a single Zn adatom on Si(100)-(2×1), with one OH and one H on each dimer, and every OH on the same side of the row by r²SCAN+rVV10 (remark: this method missed its lab check on barriers; the adatom is only metastable, as it can react with the surface) → hopping diffusion barrier in the easiest direction 0.221 eV
SiClF* → SiCl* + F* on Si-terminated HfSi(210) (b < c < a) by RPBE//rev-vdW-DF2 (remark: not checked against measurements) → reaction energy (each species adsorbed separately) -0.21 eV
β-Si3N4, complex of a missing N atom and a C atom occupying a N lattice site, on the N site with 3 Si neighbours at a mean 1.73 Å and the N site with 3 Si neighbours at a mean 1.74 Å, net spin 0 μB at charge +2 and 1 μB at charge +1, in a metastable form at charge +1 by HISS (remark: one charge is never the lowest (negative U); this method missed its lab check) → transition level above valence band (+2/+1) 2.05 eV, transition level below conduction band (+2/+1) 4.57 eV
Ru(0001), with a quarter layer of O in hcp hollows (2×2), F atom (bonded to C; one of 6 alike) of intact adsorbed hexafluoroacetylacetone (enol), coverage 0.99 per nm² by RPBE ΔSCF on r²SCAN+rVV10 geometries (remark: not checked against measurements) → core-level F 1s binding-energy shift (relative to F bonded to C in gaseous Hhfac, a mean over 6 such atoms, after adding the adsorbate-free surface's work function) -2.03 eV